Sr3Bi2 (space group P-3m1), (11-20) surface, 5.6 Å thick / hybrid DFT (HSE06) / surface energy γ: 0.48 J m-2
HfTiV2N4 (space group R3m), (11-20) surface, 4.5 Å thick / r²SCAN+SOC (remark: doubtful: it includes the strain energy of another functional's geometry) / surface energy γ: 2.59 J m-2
Ti8ZnSb2 (space group C2/m), (001) surface, 6.4 Å thick / DFT (r2SCAN) / surface energy γ: 1.55 J m-2
Hf2NiSi2 (space group C2/m), (010) surface, 7.7 Å thick / DFT (r2SCAN) / surface energy γ: 2.53 J m-2
TiW4 (space group I4/m), (101) surface, 8.6 Å thick / DFT-PBEsol / surface energy γ: 3.75 J m-2
TaMoO4 (space group I4_1md), (100) surface, 6.9 Å thick / PBEsol+U (remark: doubtful: it includes the strain energy of another functional's geometry) / surface energy γ: 1.25 J m-2
Sc3GaO (space group P6_3/mmc), (10-10) surface, 10.5 Å thick / DFT (r2SCAN) / surface energy γ: 1.33 J m-2
Ca2ZnNAs (space group P2_1/m), (100) surface, 6.3 Å thick / DFT (r2SCAN) / surface energy γ: 0.78 J m-2